Calculated properties

crystal & symmetry & functional & remark & result \\
\hline
HfPdAgAl & #216 & r²SCAN & - & density of states within about 0.2 eV of the Fermi level 0.368 states/eV per atom; mean Fermi velocity 5.497 10⁵ m/s \\
Ca$_2$RhAuN & #123 & SG4 & without LO-TO splitting & highest zone-center phonon 830 cm⁻¹ \\